TaNb3N4 (Pmm2) | WC | average volume per atom: 10.8 Å^3/atom
CuAu-ordered Ga2PAs, -2% (001) biaxial strain | PBEsol | lowest q = 0 optical phonon frequency ν_opt (minus sign if imaginary): 79.69 cm-1
tungsten sulfoselenide, 2D form, εxx = +2.25%, other strain components zero, x ∥ shortest lattice vector | HSE06@PBE (remark: doubtful) | VBM depth below vacuum: 5.45 eV
HfVSe4 (P-3m1), +2% (0001) biaxial strain, out-of-plane dimension fixed | PBE+D3(BJ) | calculated E_gap: 0.00 eV